Relaxed structures from a DFT study of interstitial O near the interface of SiO2 on the polar faces of GaN

They can include metastable forms and reference structures, such as a clean host or a free molecule. Learned potentials proposed many of the starting structures, and made any amorphous part.

A periodic cell (Ga79H6N75O74Si33, charge +1, net moment 1 μB), relaxed in r2SCAN:
267
Lattice="11.4786 0 0 -0.4415 11.4701 0 0.483 -0.349 25.1699" pbc="T T T"
N 2.31 8.856 0.424
N 8.476 7.234 0.466
N 4.602 11.12 0.596
N 9.417 4.17 0.653
N 3.218 5.74 0.693
N 0.124 6.486 0.69
N 5.418 8.026 0.661
N 1.895 0.467 0.837
N 1.025 3.471 0.836
N 6.263 4.89 0.756
N 10.719 9.577 0.811
N 7.73 10.357 0.833
N 10.322 1.195 0.89
N 7.215 1.919 0.874
N 4.102 2.723 0.945
Ga 8.07 5.45 1.148
Ga 1.881 7.074 1.243
Ga 10.27 7.75 1.225
Ga 4.077 9.355 1.204
Ga 3.72 0.88 1.339
Ga 11.142 4.745 1.336
Ga 4.982 6.23 1.314
Ga 7.205 8.554 1.305
Ga 1.038 10.097 1.303
Ga 6.765 0.11 1.376
Ga 8.99 2.437 1.417
Ga 2.77 4.006 1.426
Ga 0.571 1.708 1.486
Ga 5.877 3.152 1.459
Ga 9.462 10.897 1.48
N 8.158 5.529 3.133
N 1.908 7.053 3.235
N 10.273 7.795 3.221
N 4.1 9.316 3.217
N 6.755 0.128 3.342
N 3.683 0.893 3.324
N 11.173 4.729 3.299
N 4.981 6.266 3.278
N 7.191 8.536 3.27
N 1.031 10.077 3.268
N 0.584 1.681 3.411
N 8.952 2.449 3.378
N 5.869 3.188 3.403
N 2.778 3.982 3.364
N 9.418 10.853 3.408
Ga 6.383 5.011 3.577
Ga 9.406 4.247 3.927
Ga 3.212 5.773 3.941
Ga 0.127 6.532 3.884
Ga 8.534 7.283 3.9
Ga 5.418 8.047 3.918
Ga 2.351 8.821 3.922
Ga 10.753 9.556 3.932
Ga 1.912 0.379 3.956
Ga 10.289 1.175 4.016
Ga 7.195 1.909 3.998
Ga 4.081 2.679 3.994
Ga 1.01 3.473 3.986
Ga 7.638 10.319 3.962
Ga 4.545 11.081 3.953
O 6.859 5.197 5.446
N 1.867 0.367 5.912
N 7.166 1.907 5.944
N 4.012 2.632 5.949
N 1.008 3.443 5.92
N 9.442 4.228 5.892
N 3.144 5.769 5.893
N 0.103 6.529 5.867
N 8.556 7.338 5.879
N 5.413 8.034 5.905
N 2.344 8.831 5.893
N 10.753 9.584 5.889
N 7.627 10.309 5.923
N 4.539 11.088 5.924
N 10.268 1.165 5.966
N 5.82 4.855 6.241
Ga 8.934 2.455 6.544
Ga 11.203 4.721 6.532
Ga 1.852 7.058 6.511
Ga 10.303 7.841 6.54
Ga 9.405 10.821 6.547
Ga 6.755 0.101 6.577
Ga 3.605 0.846 6.569
Ga 0.58 1.663 6.569
Ga 2.737 3.98 6.572
Ga 8.355 5.601 6.626
Ga 7.182 8.536 6.581
Ga 4.1 9.325 6.582
Ga 1.008 10.082 6.584
Ga 5.756 2.985 6.66
Ga 4.772 6.4 6.697
N 1.909 7.041 8.441
N 6.751 0.123 8.534
N 3.621 0.884 8.521
N 0.592 1.658 8.526
N 8.902 2.444 8.468
N 2.703 4.003 8.514
N 11.129 4.708 8.475
N 8.016 5.5 8.519
N 10.247 7.794 8.492
N 7.177 8.544 8.544
N 9.421 10.8 8.498
N 5.812 3.173 8.572
N 4.935 6.294 8.618
N 4.113 9.312 8.555
N 1.001 10.081 8.562
Ga 10.256 1.161 9.027
Ga 0.14 6.517 9.015
Ga 4.002 2.703 9.117
Ga 9.364 4.2 9.142
Ga 7.164 1.917 9.178
Ga 0.956 3.445 9.207
Ga 6.231 4.969 9.231
Ga 3.162 5.761 9.239
Ga 8.496 7.287 9.217
Ga 2.322 8.789 9.164
Ga 10.734 9.537 9.227
Ga 7.664 10.329 9.183
Ga 4.529 11.123 9.153
Ga 1.886 0.384 9.253
Ga 5.444 8.045 9.261
N 10.214 1.174 10.901
N 0.21 6.514 10.874
N 3.956 2.751 10.99
N 7.115 1.942 11.112
N 9.336 4.199 11.069
N 2.36 8.79 11.109
N 7.727 10.354 11.127
N 4.52 11.145 11.134
N 0.876 3.418 11.223
N 6.2 4.946 11.241
N 3.193 5.752 11.152
N 8.491 7.258 11.181
N 1.912 0.399 11.299
N 5.468 8.054 11.265
N 10.774 9.477 11.264
Ga 4.106 9.339 11.534
Ga 11.087 4.836 11.614
Ga 6.788 0.146 11.73
Ga 0.412 1.558 11.735
Ga 8.912 2.408 11.689
Ga 5.703 3.109 11.746
Ga 10.333 7.582 11.691
Ga 9.522 10.9 11.697
Ga 3.732 1.037 11.785
Ga 2.684 3.984 11.84
Ga 7.997 5.439 11.779
Ga 1.866 6.999 11.823
Ga 7.261 8.61 11.915
Ga 1.08 10.029 11.935
Ga 4.9 6.256 11.976
O 10.607 6.04 13.052
O 10.967 0.337 13.191
O 4.884 2.032 13.224
H 1.624 6.951 13.326
O 8.94 1.99 13.449
H 2.675 3.902 13.36
O 6.648 -0.187 13.465
O 8.17 5.289 13.564
O 7.424 8.925 13.703
O 1.483 9.789 13.673
O 4.818 6.349 13.795
Si 9.831 0.931 14.272
Si 9.591 5.572 14.251
Si 7.088 10.344 14.428
O 8.516 11.113 14.75
Si 4.97 2.425 14.83
O 6.068 3.639 14.869
O 3.189 8.083 14.869
Si 2.41 9.501 14.946
O 10.145 4.243 14.954
O 3.573 10.647 14.953
Si 3.944 6.672 15.122
O 3.52 2.915 15.344
O 2.825 5.492 15.324
O 9.625 6.831 15.265
O 10.593 1.682 15.48
O 0.989 3.511 15.681
O 6.12 10.236 15.735
O 5.454 1.201 15.755
Si 10.902 3.212 15.941
Si 2.501 4.028 15.938
O 7.376 5.854 16.024
Si 4.754 11.081 15.987
Si 6.785 4.325 16.159
O 1.57 9.559 16.309
Si 8.526 6.958 16.434
O 4.794 6.803 16.533
O 8.207 8.539 16.646
O 7.913 3.309 16.7
O 10.527 9.879 16.841
O 5.626 4.456 17.291
O 10.358 3.369 17.474
O 2.633 4.112 17.522
Si 0.516 9.594 17.506
Si 9.048 9.664 17.478
O 4.229 10.805 17.488
O 8.141 10.992 17.668
Si 5.279 5.948 17.85
O 9.127 6.481 17.858
Si 8.826 3.217 18.047
O 0.536 8.166 18.292
O 0.931 10.794 18.532
O 6.612 6.446 18.676
O 8.581 1.833 18.824
Si 2.761 4.873 18.922
O 4.072 5.834 18.912
Si 4.891 -0.174 19.017
Si 8.027 0.326 18.98
O 9.402 9.208 19
O 6.436 0.272 19.124
O 8.36 4.377 19.09
Si 8.144 5.985 19.052
O 1.47 5.804 19.205
O 4.011 1.166 19.281
Si 1.006 7.305 19.585
O 2.931 3.67 19.966
O 4.046 10.052 20.002
Si 1.212 -0.127 20.057
O 2.278 8.058 20.237
O 1.658 1.415 20.271
Si 3.14 2.108 20.281
Si 9.45 10.118 20.349
O 8.164 11.089 20.328
O 8.606 6.642 20.446
O 10.713 11.116 20.483
O 11.247 7.143 20.641
Si 2.885 9.387 20.931
O 1.703 10.485 21.058
Si 9.785 7.38 21.275
O 9.498 8.965 21.468
O 3.964 2.195 21.67
O 5.377 0.039 22.305
O 3.259 8.943 22.46
Si 4.847 1.469 22.786
O 9.677 6.765 22.802
O 5.737 8.964 23.38
O 4.935 4.465 23.5
O 11.074 4.588 23.49
O 2.335 5.035 23.532
O 1.133 7.646 23.492
O 6.059 2.228 23.569
O 9.796 2.212 23.566
O 8.376 4.402 23.636
O 6.989 6.564 23.633
O 1.141 1.198 23.723
O 7.797 -0.231 23.805
O 4.288 6.906 23.779
Si 2.296 8.704 23.758
O 8.308 8.655 23.795
O 9.927 10.648 23.819
Ga 5.613 10.701 23.756
O 3.723 1.007 23.937
Ga 6.617 3.991 23.935
Ga 0.769 5.896 23.887
Si 8.54 7.077 23.902
O 1.634 10.195 23.868
Si 9.819 3.749 23.998
Ga 10.876 0.89 24.076
Si 3.781 5.38 24.061
Si 5.746 7.562 24.053
Si 2.325 0.274 24.242
Si 8.455 10.18 24.228
H 7.679 1.518 25.017
H 1.523 3.062 24.982
H 11.148 9.356 24.965
H 4.639 2.39 25.097

A periodic cell (Ga79H6N75O74Si33, charge -1, net moment 1 μB), relaxed in r2SCAN:
267
Lattice="11.4786 0 0 -0.4415 11.4701 0 0.483 -0.349 25.1699" pbc="T T T"
N 8.464 7.219 0.445
N 2.31 8.848 0.428
N 9.429 4.149 0.594
N 5.398 8.014 0.633
N 4.606 11.114 0.595
N 6.232 4.878 0.668
N 3.238 5.732 0.695
N 0.127 6.475 0.687
N 1.901 0.461 0.848
N 1.033 3.467 0.84
N 10.719 9.575 0.8
N 7.733 10.412 0.775
N 10.329 1.194 0.873
N 7.2 1.948 0.884
N 4.133 2.725 0.971
Ga 8.027 5.383 1.104
Ga 10.267 7.741 1.197
Ga 7.173 8.608 1.212
Ga 4.085 9.346 1.232
Ga 11.131 4.732 1.337
Ga 1.893 7.056 1.257
Ga 1.04 10.088 1.322
Ga 6.764 0.137 1.386
Ga 3.735 0.888 1.361
Ga 8.988 2.437 1.415
Ga 2.783 3.998 1.439
Ga 5.02 6.209 1.363
Ga 0.573 1.707 1.498
Ga 5.897 3.222 1.549
Ga 9.458 10.899 1.474
N 8.101 5.384 3.02
N 7.171 8.622 3.115
N 1.904 7.045 3.239
N 10.254 7.774 3.212
N 4.111 9.306 3.228
N 6.753 0.14 3.339
N 3.688 0.895 3.335
N 11.163 4.722 3.296
N 5.007 6.263 3.3
N 1.026 10.065 3.279
N 0.587 1.679 3.416
N 8.963 2.424 3.367
N 2.777 3.981 3.369
N 9.427 10.848 3.397
N 5.888 3.236 3.454
Ga 8.45 7.219 3.58
Ga 9.376 4.242 3.914
Ga 3.243 5.776 3.945
Ga 0.123 6.52 3.896
Ga 2.366 8.813 3.933
Ga 10.738 9.538 3.943
Ga 7.637 10.316 3.942
Ga 1.919 0.379 3.965
Ga 10.289 1.168 4.024
Ga 7.188 1.922 4.011
Ga 4.111 2.695 4.01
Ga 1.009 3.478 3.996
Ga 6.405 5.092 4.045
Ga 5.496 8.029 3.962
Ga 4.55 11.072 3.965
O 7.429 6.812 5.004
N 1.884 0.389 5.919
N 0.974 3.469 5.93
N 9.338 4.27 5.878
N 3.226 5.755 5.894
N 0.149 6.524 5.87
N 5.365 8.071 5.948
N 2.329 8.832 5.9
N 10.76 9.582 5.896
N 7.624 10.287 5.906
N 4.533 11.088 5.934
N 10.266 1.16 5.971
N 7.165 1.891 5.951
N 4.044 2.671 5.96
N 6.229 4.897 6.005
Ga 8.92 2.469 6.532
Ga 11.113 4.744 6.525
Ga 1.926 7.031 6.51
Ga 6.755 0.104 6.569
Ga 3.638 0.886 6.563
Ga 0.575 1.675 6.565
Ga 5.822 3.158 6.596
Ga 2.737 3.991 6.558
Ga 7.993 5.531 6.583
Ga 4.984 6.254 6.59
Ga 10.417 7.838 6.626
Ga 7.153 8.525 6.615
Ga 4.082 9.317 6.602
Ga 1.017 10.099 6.58
Ga 9.391 10.805 6.551
N 8.642 7.347 6.685
N 1.934 7.036 8.444
N 6.754 0.131 8.535
N 3.631 0.892 8.52
N 0.591 1.661 8.527
N 8.911 2.444 8.467
N 5.817 3.192 8.545
N 2.703 4.002 8.507
N 11.121 4.713 8.478
N 9.416 10.801 8.507
N 7.993 5.451 8.623
N 4.976 6.263 8.568
N 10.341 7.819 8.602
N 7.133 8.588 8.627
N 4.097 9.316 8.581
N 1.01 10.099 8.563
Ga 10.25 1.165 9.02
Ga 0.181 6.497 9.041
Ga 7.155 1.935 9.146
Ga 4.027 2.715 9.085
Ga 8.497 7.273 9.118
Ga 4.537 11.125 9.141
Ga 1.898 0.396 9.233
Ga 0.957 3.455 9.183
Ga 9.351 4.21 9.15
Ga 3.211 5.761 9.197
Ga 5.428 8.019 9.249
Ga 2.315 8.79 9.161
Ga 7.654 10.338 9.206
Ga 6.244 4.959 9.265
Ga 10.75 9.569 9.251
N 10.22 1.175 10.905
N 0.234 6.498 10.905
N 3.968 2.75 10.972
N 7.116 1.945 11.101
N 9.355 4.189 11.095
N 3.215 5.754 11.126
N 2.354 8.79 11.113
N 4.525 11.144 11.133
N 0.891 3.419 11.214
N 8.501 7.262 11.17
N 7.733 10.37 11.157
N 1.917 0.399 11.297
N 6.198 4.942 11.29
N 5.46 8.04 11.279
N 10.783 9.495 11.283
Ga 4.111 9.334 11.504
Ga 11.098 4.825 11.631
Ga 10.334 7.591 11.639
Ga 6.787 0.154 11.727
Ga 0.424 1.57 11.704
Ga 8.911 2.407 11.685
Ga 5.709 3.111 11.738
Ga 9.525 10.906 11.708
Ga 3.733 1.037 11.75
Ga 2.701 3.989 11.809
Ga 8.011 5.447 11.764
Ga 1.89 6.989 11.819
Ga 7.268 8.602 11.892
Ga 1.084 10.03 11.932
Ga 4.903 6.253 11.986
O 10.642 6.01 13.082
O 10.958 0.334 13.21
O 4.871 2.036 13.225
H 2.689 3.931 13.336
H 1.694 6.935 13.33
O 6.64 -0.151 13.475
O 8.928 1.987 13.455
O 8.174 5.299 13.565
O 7.388 8.932 13.697
O 1.464 9.777 13.68
O 4.782 6.35 13.818
Si 9.595 5.568 14.247
Si 9.817 0.925 14.272
Si 7.069 10.352 14.415
Si 4.953 2.424 14.82
O 8.499 11.11 14.766
O 6.051 3.639 14.88
O 3.161 8.085 14.931
Si 2.39 9.505 14.95
O 10.113 4.245 15
O 3.555 10.649 14.953
Si 3.916 6.67 15.138
O 3.503 2.914 15.347
O 9.613 6.829 15.271
O 2.794 5.492 15.357
O 10.565 1.674 15.498
O 0.968 3.496 15.7
O 6.103 10.239 15.732
O 5.43 1.207 15.763
Si 2.48 4.017 15.944
Si 10.878 3.201 15.955
O 7.351 5.853 16.033
Si 4.74 11.084 15.979
Si 6.769 4.322 16.163
O 1.544 9.594 16.313
Si 8.509 6.952 16.428
O 4.771 6.79 16.554
O 7.899 3.307 16.71
O 8.182 8.531 16.652
O 10.496 9.885 16.837
O 5.617 4.443 17.305
O 10.345 3.349 17.498
O 2.622 4.086 17.532
Si 0.486 9.602 17.501
Si 9.017 9.665 17.472
O 4.214 10.804 17.484
O 8.104 10.989 17.671
Si 5.26 5.933 17.861
O 9.106 6.472 17.856
Si 8.808 3.211 18.056
O 0.512 8.167 18.276
O 0.894 10.797 18.535
O 6.59 6.437 18.688
O 8.552 1.827 18.833
Si 2.739 4.859 18.926
O 4.056 5.811 18.927
Si 4.858 -0.172 19.011
Si 7.993 0.322 18.984
O 9.378 9.214 18.993
O 6.403 0.279 19.131
O 8.344 4.372 19.098
Si 8.126 5.981 19.053
O 1.45 5.803 19.184
O 3.974 1.168 19.264
Si 0.986 7.305 19.569
O 2.89 3.662 19.98
O 4.008 10.057 19.996
Si 1.18 -0.134 20.063
O 2.262 8.055 20.212
O 1.632 1.405 20.278
Si 3.113 2.099 20.288
Si 9.423 10.119 20.347
O 8.128 11.077 20.327
O 8.591 6.646 20.438
O 10.676 11.127 20.476
O 11.228 7.143 20.622
Si 2.859 9.379 20.933
O 1.662 10.463 21.053
Si 9.771 7.377 21.273
O 9.486 8.963 21.456
O 3.948 2.17 21.663
O 5.33 0.012 22.318
O 3.242 8.92 22.446
Si 4.832 1.455 22.793
O 9.662 6.767 22.788
O 4.92 4.459 23.448
O 11.062 4.612 23.435
O 5.721 8.954 23.365
O 6.056 2.218 23.533
O 9.839 2.214 23.487
O 2.333 5.016 23.544
O 1.135 7.638 23.49
O 8.369 4.368 23.58
O 6.982 6.574 23.603
O 7.787 -0.231 23.722
O 1.155 1.183 23.713
O 4.268 6.894 23.755
Si 2.303 8.69 23.774
O 8.313 8.667 23.784
Ga 5.606 10.69 23.769
O 9.928 10.666 23.758
Ga 6.599 3.981 23.925
Ga 0.773 5.883 23.898
Si 8.529 7.084 23.896
O 1.662 10.194 23.865
O 3.719 1.028 23.956
Si 9.823 3.743 23.952
Si 5.724 7.55 24.043
Ga 10.886 0.897 24.072
Si 3.785 5.363 24.067
Si 8.456 10.209 24.184
Si 2.333 0.27 24.261
H 7.633 1.57 25.029
H 1.534 3.057 24.987
H 11.157 9.358 24.954
H 4.703 2.397 25.127

A periodic cell (Ga79H6N75O74Si33), relaxed in r2SCAN:
267
Lattice="11.4786 0 0 -0.4415 11.4701 0 0.483 -0.349 25.1699" pbc="T T T"
N 2.296 8.851 0.423
N 8.454 7.219 0.455
N 9.405 4.161 0.614
N 5.388 8.014 0.642
N 4.593 11.119 0.593
N 6.212 4.873 0.668
N 3.224 5.731 0.687
N 0.127 6.469 0.663
N 1.886 0.468 0.841
N 1.008 3.474 0.843
N 10.712 9.601 0.769
N 7.719 10.397 0.796
N 10.311 1.199 0.881
N 7.193 1.942 0.885
N 4.106 2.725 0.96
Ga 7.998 5.384 1.104
Ga 10.292 7.763 1.132
Ga 1.882 7.058 1.243
Ga 7.159 8.601 1.222
Ga 4.065 9.353 1.207
Ga 3.716 0.888 1.347
Ga 11.111 4.743 1.34
Ga 4.999 6.204 1.347
Ga 1.028 10.097 1.309
Ga 6.751 0.134 1.38
Ga 8.977 2.444 1.424
Ga 2.761 4.001 1.43
Ga 0.558 1.71 1.493
Ga 5.874 3.203 1.516
Ga 9.448 10.902 1.475
N 8.036 5.416 3.047
N 10.296 7.807 3.129
N 1.894 7.045 3.233
N 7.162 8.585 3.171
N 4.093 9.316 3.213
N 6.748 0.129 3.339
N 3.675 0.895 3.328
N 11.127 4.736 3.306
N 4.997 6.26 3.298
N 1.02 10.076 3.272
N 0.575 1.685 3.414
N 8.949 2.446 3.379
N 5.864 3.205 3.432
N 2.759 3.985 3.364
Ga 8.505 7.25 3.445
N 9.412 10.85 3.401
Ga 3.221 5.776 3.941
Ga 0.103 6.534 3.887
Ga 5.433 8.05 3.912
Ga 2.346 8.815 3.92
Ga 10.737 9.546 3.93
Ga 1.907 0.384 3.961
Ga 10.28 1.178 4.022
Ga 7.186 1.912 4.006
Ga 4.081 2.688 3.998
Ga 0.986 3.487 3.992
Ga 9.344 4.271 3.953
Ga 6.349 5.017 3.974
Ga 7.631 10.319 3.959
Ga 4.54 11.081 3.956
O 8.298 6.685 5.141
N 1.888 0.384 5.917
N 7.166 1.914 5.947
N 0.984 3.469 5.927
N 9.357 4.219 5.925
N 6.288 4.973 5.944
N 3.23 5.765 5.892
N 0.109 6.529 5.871
N 5.439 8.05 5.896
N 2.345 8.824 5.888
N 10.751 9.559 5.892
N 7.625 10.327 5.923
N 4.539 11.084 5.925
N 10.281 1.149 5.971
N 4.061 2.685 5.951
N 8.518 7.338 6.422
Ga 8.937 2.431 6.55
Ga 11.126 4.733 6.537
Ga 1.903 7.032 6.504
Ga 6.746 0.135 6.574
Ga 3.644 0.887 6.558
Ga 0.586 1.674 6.567
Ga 5.836 3.2 6.567
Ga 2.742 3.994 6.556
Ga 4.992 6.265 6.581
Ga 10.348 7.824 6.635
Ga 4.105 9.303 6.573
Ga 1.018 10.087 6.574
Ga 9.408 10.808 6.555
Ga 8.02 5.402 6.705
Ga 7.126 8.617 6.684
N 1.924 7.035 8.436
N 6.76 0.131 8.537
N 3.639 0.889 8.512
N 0.6 1.662 8.528
N 8.917 2.436 8.483
N 5.832 3.212 8.519
N 2.713 4.003 8.501
N 11.13 4.71 8.488
N 9.428 10.797 8.511
N 4.99 6.264 8.553
N 10.287 7.804 8.579
N 7.17 8.577 8.635
N 4.12 9.303 8.552
N 1.011 10.087 8.557
N 8.014 5.455 8.664
Ga 10.265 1.159 9.034
Ga 0.167 6.504 9.04
Ga 4.04 2.715 9.075
Ga 2.329 8.787 9.149
Ga 4.541 11.119 9.137
Ga 1.904 0.39 9.233
Ga 7.156 1.939 9.151
Ga 0.971 3.453 9.193
Ga 9.377 4.189 9.182
Ga 3.212 5.764 9.187
Ga 8.503 7.267 9.22
Ga 7.671 10.352 9.222
Ga 6.24 4.96 9.291
Ga 5.438 8.016 9.255
Ga 10.75 9.55 9.254
N 10.232 1.171 10.914
N 0.231 6.503 10.902
N 3.982 2.749 10.96
N 7.121 1.947 11.102
N 9.365 4.185 11.117
N 3.224 5.757 11.112
N 2.367 8.79 11.1
N 4.532 11.141 11.124
N 0.902 3.419 11.221
N 8.507 7.258 11.209
N 7.742 10.368 11.164
N 1.924 0.397 11.293
N 6.203 4.942 11.297
N 5.471 8.041 11.272
N 10.788 9.483 11.284
Ga 4.117 9.335 11.513
Ga 11.111 4.828 11.643
Ga 6.792 0.155 11.733
Ga 3.741 1.037 11.749
Ga 0.434 1.567 11.718
Ga 8.918 2.398 11.697
Ga 10.349 7.584 11.69
Ga 9.538 10.902 11.722
Ga 5.712 3.106 11.752
Ga 2.717 3.991 11.804
Ga 8.014 5.435 11.793
Ga 1.898 6.991 11.808
Ga 7.268 8.607 11.915
Ga 1.094 10.027 11.929
Ga 4.903 6.255 11.993
O 10.636 6.032 13.086
O 10.96 0.328 13.217
O 4.877 2.034 13.221
H 2.731 3.94 13.329
H 1.699 6.934 13.318
O 6.634 -0.171 13.473
O 8.923 1.972 13.46
O 8.179 5.295 13.585
O 7.391 8.924 13.712
O 1.472 9.768 13.671
O 4.787 6.361 13.816
Si 9.818 0.918 14.283
Si 9.601 5.572 14.264
Si 7.066 10.346 14.428
Si 4.956 2.424 14.823
O 8.497 11.104 14.769
O 6.053 3.639 14.877
O 3.158 8.082 14.931
O 10.134 4.242 14.987
Si 2.388 9.503 14.953
O 3.552 10.648 14.953
Si 3.917 6.67 15.142
O 3.504 2.911 15.339
O 2.799 5.486 15.346
O 9.619 6.829 15.287
O 10.569 1.672 15.5
O 0.974 3.49 15.7
O 6.097 10.236 15.738
O 5.434 1.204 15.757
Si 2.485 4.016 15.945
Si 10.886 3.199 15.959
O 7.355 5.852 16.037
Si 4.734 11.083 15.983
Si 6.771 4.321 16.166
O 1.533 9.595 16.307
Si 8.508 6.952 16.441
O 4.772 6.787 16.555
O 7.902 3.307 16.708
O 8.177 8.531 16.655
O 10.489 9.887 16.842
O 5.615 4.442 17.305
O 10.345 3.353 17.496
O 2.628 4.09 17.53
Si 0.48 9.605 17.502
Si 9.011 9.665 17.479
O 4.205 10.809 17.486
O 8.097 10.987 17.675
Si 5.259 5.931 17.865
O 9.105 6.476 17.868
Si 8.809 3.21 18.058
O 0.508 8.172 18.28
O 0.889 10.801 18.534
O 6.589 6.434 18.693
O 8.554 1.826 18.834
Si 2.735 4.864 18.926
O 4.054 5.812 18.93
Si 4.853 -0.166 19.013
Si 7.989 0.323 18.987
O 9.371 9.21 19
O 6.398 0.285 19.133
O 8.344 4.369 19.101
Si 8.123 5.978 19.061
O 1.445 5.807 19.18
O 3.967 1.172 19.267
Si 0.982 7.307 19.57
O 2.877 3.667 19.981
O 4.005 10.061 19.996
Si 1.173 -0.132 20.063
O 2.258 8.054 20.218
O 1.623 1.407 20.283
Si 3.102 2.104 20.286
O 8.121 11.078 20.332
Si 9.415 10.118 20.352
O 8.586 6.639 20.451
O 10.671 11.124 20.482
O 11.225 7.144 20.627
Si 2.853 9.382 20.927
O 1.657 10.465 21.054
Si 9.767 7.378 21.275
O 9.476 8.962 21.465
O 3.938 2.181 21.663
O 5.332 0.021 22.308
O 3.237 8.93 22.447
Si 4.821 1.459 22.785
O 9.661 6.769 22.798
O 4.917 4.468 23.436
O 11.056 4.595 23.447
O 5.714 8.96 23.377
O 6.04 2.218 23.546
O 9.799 2.213 23.518
O 2.33 5.01 23.526
O 1.126 7.636 23.485
O 8.358 4.387 23.596
O 6.97 6.573 23.609
O 1.133 1.191 23.718
O 7.777 -0.228 23.752
O 4.259 6.899 23.761
Si 2.288 8.695 23.761
O 8.299 8.662 23.798
Ga 5.595 10.699 23.76
O 9.913 10.665 23.775
O 3.706 1.018 23.946
Ga 6.589 3.98 23.912
Ga 0.77 5.875 23.873
Si 8.518 7.077 23.895
O 1.639 10.194 23.863
Si 9.806 3.746 23.964
Si 5.716 7.553 24.042
Ga 10.865 0.9 24.074
Si 3.777 5.364 24.052
Si 8.443 10.201 24.196
Si 2.315 0.272 24.251
H 11.149 9.419 24.928
H 7.641 1.559 25.028
H 1.505 3.068 24.989
H 4.668 2.397 25.115
